When a Si₃≡C• centre near the nitrided SiO2/4H-SiC interfaces on the polar faces (1.0 Å into the 4H-SiC from interface 2, the C face, (000-1), of 4H-SiC against nitrided SiO2) is calculated with HSE06 hybrid DFT (remark: one site in one model), the net spin magnetic moment in charge state +1 is 0.00 μ_B, the shortest bond length of the C atom, to Si, charge state +1 is 1.875 Å and the intrinsic atomic orbital (IAO) partial charge of C in charge state +1 is -0.56 e.
We ran HSE06 hybrid DFT on W on In's site with added H near the interface of amorphous Al2O3 on amorphous In3GaZn2O8 (2.5 Å into the amorphous In3GaZn2O8 from interface 1) (remark: one site in one model) and found that its net spin magnetic moment in charge state +2 is 0.00 μ_B.
When V_O with added N near the a-SiO2/a-InGaZnO4 interface (0.7 Å into the amorphous InGaZnO4 from interface 2) is calculated with HSE06 hybrid DFT (remark: one site in one model), the net spin magnetic moment in charge state -1 is 0.00 μ_B, the shortest bond length of the N atom, to Si, charge state -1 is 1.66 Å and the intrinsic atomic orbital (IAO) partial charge of N in charge state -1 is -1.29 e.
When near-interfacial oxygen vacancy in the Si4O5N2/Si(001) system (4.8 Å into the amorphous Si4O5N2 from interface 2, at a site bonded to 2 Si) is calculated with HSE06 hybrid DFT (remark: one site in one model), the net spin magnetic moment in charge state +2 is 0.00 μ_B and the shortest Si-Si distance across the vacancy in charge state +2 is 5.08 Å.
We ran HSE06 hybrid DFT on vacant O site near the boundary between non-crystalline Al2O3 and non-crystalline InGaZn4O7 (5.0 Å into the amorphous InGaZn4O7 from interface 2, at a site bonded to 1 Ga + 3 In + 1 Zn) (remark: one site in one model) and found that its net spin magnetic moment in charge state +1 is 1 μ_B, its min. Ga-In distance across vacancy (charge state +1) is 3.01 Å and its largest Hirshfeld-projected spin on any one atom, an In atom, charge state +1 is 0.30 μ_B.
We ran HSE06 hybrid DFT on Se on S's site in free-standing monolayer WSSe (Janus 2H) (remark: such sites, shapes and spins missed their lab check) and found that its total spin moment, charge state 0 is 0.0 μ_B.
We ran rev-vdW-DF2 on r2SCAN+rVV10 geometries on one H atom on free-standing monolayer h-BN with a divacancy (at the transition state for passing through) and found that its total spin magnetic moment is 1 μ_B.
When a onefold-coordinated O atom bonded to a single Al near the interface of amorphous Al2O3 on monolayer WSe2 (1.2 Å into the amorphous Al2O3 from interface 2) is calculated with HSE06+D3(BJ) (remark: one site in one model), the net spin magnetic moment in charge state +1 is 0.00 μ_B, the nearest-neighbour distance of the O atom (O–O), q = +1 is 1.436 Å and the intrinsic atomic orbital (IAO) partial charge of O in charge state +1 is -0.47 e.